Computed values

Task: estimate the r²SCAN result for Ba2Zn2SiPb [#187] (+2.25% shear, axes [1-100] and [11-20]).
Answer: lowest optical phonon frequency at Γ (imaginary shown as negative) 45.29 cm-1